First-principles data

PET-OMat-S (machine-learned potential) predicts that TiNb₂Si₆ in C222, #21 has a formation energy of -0.54 eV per atom.

DFT-PBEsol predicts that a Cd_{In} center (4-fold site) in a sheet of zinc thioindate (ZnIn₂S₄) (on 1 of 8 sublattice sites) (remark: doubtful: the moment doesn't fit the electron count, so bands are partly filled on this k-mesh) has a total magnetization of the cell of 0.556 μB and a largest on-site spin moment of 0.085 μB.

HSE06+D3(BJ) predicts that ZrTa₂MoS₈ in Pmm2, #25 has a mean density of states in a window of roughly ±0.4 eV centred on E_F of 0.202 states/eV per atom, an electron spin polarization in an energy window around E_F of 30.00 % and a largest on-site spin moment of 0.347 μB.

DFT-PBEsol gives a Mo_{Cr} center in SrMnCr₂O₈ in P3̄, #147 (on 1 of 6 sublattice sites) (remark: not the ground state) a total magnetization of the cell of 15 μB and a largest on-site spin moment of 3.777 μB.

DFT-r2SCAN gives ScHfIrPd in F4̄3m, #216 an atomic volume of 17.5 Å^3/atom.

WC gives Sr₂TiPd₃As₄ in P4̄m2, #115 (remark: doubtful: it includes the strain energy of another functional's geometry) a formation energy of -0.89 eV per atom.

DFT-HSE06 predicts that a V_{Al}× center in TiCoAl₂ in P4/mmm, #123 (calculated in a cell of 32 atoms) has a mean density of states in a window of roughly ±0.4 eV centred on E_F of 0.471 states/eV per atom.

DFT-HSE06 predicts that a Hg_{Cd} center (site 4 of 4) in Cd₄Zn₃Te₇ in Imm2, #44 (on 1 of 8 sublattice sites) has a computed max. energy gap near E_F of 1.520 eV and a computed energy gap between occupied and unoccupied states of 1.520 eV.